Calculations on one impact of a neutral 25 eV Ar atom on β-Si3N4(0001) with 6.0 F per nm² alongside 6.0 NH per nm² (normal incidence, impact parameter 0.15 Å to H (0.7 Å above the top) and 0.52 Å to N (0.2 Å below the top), slab at 0 K, at the instant of peak force on the projectile) with r2SCAN (remark: not checked against measurements; one trajectory, not a mean) yield a potential energy (relative to the slab at rest and the projectile far away) of 11.66 eV. With PBEsol on r2SCAN geometries, we obtain for one impact of a neutral 25 eV Ar atom on bare W(110) plus 7.1 Cl/nm² (incident along the normal, aimed at a point 0.1 Å from the highest atom, which is Cl, on a line that passes 0.08 Å from Cl 1.9 Å above the top and 1.30 Å from W 0.1 Å below the top, slab at 0 K, at the moment of the greatest force on the projectile) (remark: not checked against measurements; one trajectory, not a mean) a potential energy (relative to the slab at rest and the projectile far away) of 11.70 eV. With r2SCAN+rVV10 on r2SCAN geometries, we obtain for one impact of a neutral 25 eV Ar atom on clean Cu(110) surface (normal incidence, impact line 1.25 Å from a top Cu atom and 1.01 Å from another Cu atom 1.1 Å below the top, slab at 0 K, at peak force on the projectile) (remark: not checked against measurements; one trajectory, not a mean) a potential energy (relative to the slab at rest and the projectile far away) of 12.45 eV. With PBEsol on r2SCAN geometries, we obtain for one impact of a neutral 50 eV Kr atom on fluorinated monoclinic HfO2(-111) at a coverage of 18.3 F nm⁻² (θ = 0°, impact point 0.1 Å from the uppermost Hf atom, impact parameter 0.54 Å to an F at +1.8 Å and 0.10 Å to an Hf at 0 Å relative to the top, T_s = 0 K, at the instant of maximum projectile force) (remark: not checked against measurements; one trajectory, not a mean) a potential energy (relative to the slab at rest and the projectile far away) of 18.19 eV. Calculations on one impact of a neutral 50 eV Ar atom on initially adsorbate-free p(2×2) asymmetric-dimer Si(100) slab with Cl added at an areal density of 10.2 nm⁻² (incident normally, aim point 0.1 Å from the uppermost atom, Cl, path passing Cl 1.0 Å above the top at 0.10 Å and Si at the top at 1.68 Å, slab at 0 K, at the instant the projectile feels the largest force) with PBEsol on r2SCAN geometries (remark: not checked against measurements; one trajectory, not a mean) yield a potential energy (relative to the slab at rest and the projectile far away) of 23.57 eV. With r2SCAN+rVV10 on r2SCAN geometries, we obtain for one impact of a neutral 5 eV O atom on isolated h-BN monolayer (incident along the normal, aimed at a point 0.1 Å from the highest B atom, on a line that passes 0.10 Å from B at the top and 1.38 Å from N at the top, slab at 0 K, at the moment of the greatest force on the projectile) (remark: not checked against measurements; one trajectory, not a mean) a potential energy (relative to the slab at rest and the projectile far away) of 3.03 eV. With r2SCAN, we obtain for one impact of a neutral 25 eV Ar atom on SiO2(101) (α-cristobalite), 4.9 nm⁻² single silanols + 4.9 nm⁻² added HCl (incident along the normal, aimed at a point 0.1 Å from the highest Si atom, on a line that passes 1.42 Å from Cl 2.3 Å above the top and 0.07 Å from H 0.8 Å above the top, slab at 0 K, at the moment of the greatest force on the projectile) (remark: not checked against measurements; one trajectory, not a mean) a potential energy (relative to the slab at rest and the projectile far away) of 5.75 eV. With r2SCAN+rVV10 on r2SCAN geometries, we obtain for one impact of a neutral 25 eV Ar atom on reconstructed amorphous Al2O3 with F (impinging along the normal, 0.1 Å off the middle of the widest gap between top atoms, lateral distances 0.39 Å to Al sitting 1.4 Å below the top and 1.55 Å to O sitting 0.9 Å below the top, 0 K slab, when the force on the projectile peaks) (remark: not checked against measurements; one trajectory, not a mean; a learned potential made the glass) a potential energy (relative to the slab at rest and the projectile far away) of 13.37 eV.